First-principles data

Holes in AgBiCr4O14 in I4 was studied in r2SCAN + SOC (remark: The holes are so heavy that they may hop rather than move in bands, which the calculation assumes), where its Seebeck coefficient at 600 K (doping 1e+18 per cm³) equals 784 μV/K, its Seebeck coefficient at 600 K (doping 1e+19 per cm³) equals 586 μV/K, its Seebeck coefficient at 600 K (doping 1e+20 per cm³) equals 387 μV/K and its Seebeck coefficient at 600 K (doping 1e+21 per cm³) equals 182 μV/K.
Within r2SCAN+U and HSE06, orthorhombic NiMoO₄ in No. 63 is found to have a static dielectric constant of 7.
Within r2SCAN meta-GGA, rhombohedral Sr₃AgSbO₆ in No. 167 is found to have a theoretical band gap of 2.5 eV.
triclinic MgMo₂O₂(PO₄)₂ in No. 2 (evaluated at temperature T = 600 K) was studied in r2SCAN+U, where its lattice thermal conductivity (a) equals 2.6 W/(m K), its lattice thermal conductivity (b) equals 4.1 W/(m K) and its lattice thermal conductivity (c) equals 2.7 W/(m K).
Within r2SCAN meta-GGA, orthorhombic LaAuO₃ in No. 57 (evaluated at temperature T = 600 K) is found to have a lattice thermal conductivity of 4.0 W/(m K), an isotopically pure lattice thermal conductivity of 4.1 W/(m K), a lattice thermal conductivity in 100 nm grains of 2.8 W/(m K), a lattice thermal diffusivity of 1.6 mm²/s, an isochoric heat capacity of 2.58 MJ/(m³ K) and a heat capacity weighted anharmonic linewidth percent of frequency of 3.8.
InAlTe2 in I4/mcm was studied in r2SCAN + SOC (remark: The undoped crystal's own electrons and holes change the coefficient by 10 μV/K or more up to 10¹⁹ per cm³ at 300 K, up to 10¹⁹ at 600 K and up to 10²⁰ at 900 K, and the second set's often at heavier doping and lower temperature too. Those values hang on the gap, and on giving electrons and holes the same relaxation time. r2SCAN usually makes a gap too narrow. HSE06 gives these bands a gap of 0.18 eV), where its undoped conductivity over relaxation time (300 K) equals 0.44 ×10¹⁸ per Ω m s, its undoped conductivity over relaxation time (600 K) equals 2.1 ×10¹⁸ per Ω m s and its undoped conductivity over relaxation time (900 K) equals 4.4 ×10¹⁸ per Ω m s.
Within r2SCAN meta-GGA, orthorhombic SrB₄O₇ in No. 31 (evaluated at temperature T = 600 K) is found to have a lattice thermal conductivity of 6.8 W/(m K), an isotopically pure lattice thermal conductivity of 7.0 W/(m K), a lattice thermal conductivity in 100 nm grains of 5.3 W/(m K), a lattice thermal diffusivity of 1.7 mm²/s, an isochoric heat capacity of 3.95 MJ/(m³ K) and a heat capacity weighted anharmonic linewidth percent of frequency of 1.8.
tetragonal MgCoGaO₄ in No. 91 was studied in r2SCAN+U, where its isochoric specific heat at 298 K equals 0.558 J/(g K).
Within r2SCAN+U, monoclinic FePO4 in P21/c (at 300 K) is found to have a frequency below which heat is carried (50%) of 51 cm-1 and a frequency below which heat is carried (90%) of 177 cm-1.
Within r2SCAN + SOC, electron carriers in orthorhombic ZrI₂ in No. 31 (remark: The undoped crystal's own electrons and holes change the coefficient by 10 μV/K or more up to 10¹⁸ per cm³ at 300 K, up to 10²⁰ at 600 K and up to 10²⁰ at 900 K, and the second set's often at heavier doping and lower temperature too. Those values hang on the gap, and on giving electrons and holes the same relaxation time. r2SCAN usually makes a gap too narrow. HSE06 gives these bands a gap of 0.65 eV) is found to have a highest power factor over relaxation time (300 K) of 20 ×10¹⁰ W/(m K² s), a highest power factor over relaxation time (600 K) of 36 ×10¹⁰ W/(m K² s) and a highest power factor over relaxation time (900 K) of 42 ×10¹⁰ W/(m K² s).
C11b Zr₂Pd was studied in r2SCAN meta-GGA, where its mean phonon frequency (Zr) equals 157 cm-1 and its mean phonon frequency (Pd) equals 84 cm-1.
Free holes in monoclinic SiTeS in No. 14 was studied in HSE06 + SOC, where its highest power factor over relaxation time (300 K) equals 12 ×10¹⁰ W/(m K² s), its highest power factor over relaxation time (600 K) equals 19 ×10¹⁰ W/(m K² s) and its highest power factor over relaxation time (900 K) equals 21 ×10¹⁰ W/(m K² s).
Within r2SCAN meta-GGA, monoclinic Eu(OH)I in No. 12 is found to have an isochoric specific heat at 298 K of 0.268 J/(g K).
Within r2SCAN meta-GGA, cubic Ba₂RhNbO₆ in No. 225 is found to have a highest phonon frequency of 774 cm-1, a mean phonon frequency of 321 cm-1, a Debye temperature of the mean phonon frequency of 615 K, a widest phonon gap of 57 cm-1, a zero point energy of 59.7 meV/atom and an isochoric specific heat at 298 K of 0.353 J/(g K).
Within r2SCAN + SOC, electron carriers in rhombohedral Ba₂CuO₂Cl in No. 166 is found to have a Seebeck coefficient at 900 K (doping 1e+18 per cm³) of -755 μV/K, a Seebeck coefficient at 900 K (doping 1e+19 per cm³) of -557 μV/K, a Seebeck coefficient at 900 K (doping 1e+20 per cm³) of -358 μV/K and a Seebeck coefficient at 900 K (doping 1e+21 per cm³) of -163 μV/K.
Within r2SCAN+rVV10 and r2SCAN, Ga4SnSb2Te in I-42m is found to have an elastic constant (C11) of 79.2 GPa, an elastic constant (C12) of 38.2 GPa, an elastic constant (C13) of 36.5 GPa, an elastic constant (C33) of 79.6 GPa, an elastic constant (C44) of 38.5 GPa and an elastic constant (C66) of 40.0 GPa.
Within r2SCAN + SOC, free holes in orthorhombic CaCuScTe₂Se in No. 63 (remark: The undoped crystal's own electrons and holes change the coefficient by 10 μV/K or more up to 10¹⁸ per cm³ at 600 K and up to 10¹⁹ at 900 K, and the second set's often at heavier doping and lower temperature too. Those values hang on the gap, and on giving electrons and holes the same relaxation time. r2SCAN usually makes a gap too narrow. HSE06 gives these bands a gap of 0.84 eV) is found to have a Seebeck coefficient at 600 K (doping 1e+18 per cm³) of 340 μV/K, a Seebeck coefficient at 600 K (doping 1e+19 per cm³) of 315 μV/K, a Seebeck coefficient at 600 K (doping 1e+20 per cm³) of 160 μV/K and a Seebeck coefficient at 600 K (doping 1e+21 per cm³) of 57 μV/K.
Within r2SCAN meta-GGA, Sr3(BO3)P in P63/mmc is found to have a highest polar longitudinal frequency of 1300 cm-1.
Within r2SCAN meta-GGA, orthorhombic LiTiO(PO₄) (evaluated at temperature T = 300 K) is found to have a lattice thermal conductivity (a) of 2.9 W/(m K), a lattice thermal conductivity (b) of 4.0 W/(m K) and a lattice thermal conductivity (c) of 2.9 W/(m K).
Within r2SCAN meta-GGA, rhombohedral Sr₆Cr₉O₂S₂₂ in No. 148 is found to have a vibrational free energy (50 K) of 40 meV/atom, a vibrational free energy (100 K) of 36 meV/atom, a vibrational free energy (200 K) of 20 meV/atom, a vibrational free energy (298 K) of -6 meV/atom, a vibrational free energy (600 K) of -128 meV/atom and a vibrational free energy (1000 K) of -347 meV/atom.
Within r2SCAN meta-GGA, trigonal Cs₂SnAs₂O₆ in No. 164 (evaluated at temperature T = 300 K) is found to have a median speed (heat carriers along the best direction) of 1.8 km/s and a median lifetime (heat carriers along the best direction) of 3.1 ps.
orthorhombic CaIn₂O₄ in No. 62 was studied in r2SCAN meta-GGA, where its rms displacement at 298 K (Ca, a) equals 0.089 Å, its rms displacement at 298 K (Ca, b) equals 0.076 Å, its rms displacement at 298 K (Ca, c) equals 0.082 Å, its rms displacement at 298 K (In, a) equals 0.067 Å, its rms displacement at 298 K (In, b) equals 0.060 Å and its rms displacement at 298 K (In, c) equals 0.062 Å.
Within r2SCAN meta-GGA, Na5Dy4Si4O16F in I-4 (remark: without LO-TO splitting) is found to have a highest zone-center phonon of 978 cm-1.
Free holes in cubic Tl₃ScF₆ in No. 225 was studied in r2SCAN + SOC, where its Seebeck coefficient at 900 K (doping 1e+18 per cm³) equals 774 μV/K, its Seebeck coefficient at 900 K (doping 1e+19 per cm³) equals 576 μV/K, its Seebeck coefficient at 900 K (doping 1e+20 per cm³) equals 378 μV/K and its Seebeck coefficient at 900 K (doping 1e+21 per cm³) equals 180 μV/K.